Simulation summary

Compound	Space group	Theory	Remark	Result
Cu2HN	R3m, #160	r²SCAN	-	average volume per atom 9.6 Å3/atom
TiLu2Ba	P-6m2, #187	rSCAN	doubtful: it includes the strain energy of another functional's geometry	ΔHf 0.38 eV atom⁻¹